Computed values

Calculations on TiSi2 growth on the Si-terminated (111) surface of C54-phase TiSi2 by thermal ALD (TiF4 first, SiH3Cl second) (doses: 10 Pa for 2 s then 100 Pa for 10 s, with 5 s purges) with a mean-field microkinetic model on r2SCAN+rVV10//rev-vdW-DF2 (worse than guessing on published processes) (remark: this model missed its lab check; some by-products' volatility is assumed; saturation is unsure, as dense layers rebuild the surface; no growth of TiSi2; that may be false, as this functional puts deposition too far uphill; not yet steady) yield a net growth per cycle of silicon at a deposition temperature of 100 °C of 0.00 atoms/nm², a net growth per cycle of titanium at a deposition temperature of 100 °C of 0.00 atoms/nm², a net growth per cycle of silicon at a deposition temperature of 200 °C of 0.00 atoms/nm² and a net growth per cycle of titanium at a deposition temperature of 200 °C of 0.00 atoms/nm².

With a mean-field microkinetic model on RPBE//rev-vdW-DF2 (worse than guessing on published processes), we obtain for thermal atomic layer deposition of WSi2 from WBr5 followed by SiH3N(CH3)2 on the Si-terminated (112) surface of tetragonal WSi2 (doses: 10 Pa for 2 s then 100 Pa for 10 s, with 5 s purges) (remark: this model missed its lab check; growth from the precursor alone may be false; some by-products' volatility is assumed; saturation is unsure, as dense layers rebuild the surface; no growth of WSi2; that may be false, as this functional puts deposition too far uphill) a net growth per cycle of silicon at a deposition temperature of 200 °C of 0.00 atoms/nm², a net growth per cycle of tungsten at a deposition temperature of 200 °C of 0.0090 atoms/nm², a net growth per cycle of silicon at a deposition temperature of 300 °C of 0.00 atoms/nm² and a net growth per cycle of tungsten at a deposition temperature of 300 °C of 0.080 atoms/nm².

Calculations on thermal ALD of TiSi on Si-terminated TiSi(210) (axes b < c < a) from TiI4, then SiH4, then H2 (doses: 10 Pa for 2 s then 100 Pa for 10 s then 100 Pa for 10 s, with 5 s purges) with a mean-field microkinetic model on rev-vdW-DF2 (worse than guessing on published processes) (remark: this model missed its lab check; some by-products' volatility is assumed; no growth of TiSi; that may be false, as this functional puts deposition too far uphill) yield a net growth per cycle of silicon at a deposition temperature of 100 °C of 0.00 atoms/nm², a net growth per cycle of titanium at a deposition temperature of 100 °C of 0.00 atoms/nm², a net growth per cycle of silicon at a deposition temperature of 200 °C of 0.00 atoms/nm², a net growth per cycle of titanium at a deposition temperature of 200 °C of 0.00 atoms/nm², a net growth per cycle of silicon at a deposition temperature of 300 °C of 0.00 atoms/nm² and a net growth per cycle of titanium at a deposition temperature of 300 °C of 0.00 atoms/nm².

With a mean-field microkinetic model on optB88-vdW//rev-vdW-DF2 (worse than guessing on published processes), we obtain for thermal ALD of TaSi2 on Si-terminated TaSi2(10-12) from TaBr5, then SiH4, then H2 (doses: 10 Pa for 2 s then 100 Pa for 10 s then 100 Pa for 10 s, with 5 s purges) (remark: this model missed its lab check; some by-products' volatility is assumed; saturation is unsure, as dense layers rebuild the surface; etching; that may be false, as this functional puts deposition too far uphill; the amount may depend on the film's assumed reach) a net growth per cycle of silicon at a deposition temperature of 400 °C of -4.4 atoms/nm² and a net growth per cycle of tantalum at a deposition temperature of 400 °C of -2.2 atoms/nm².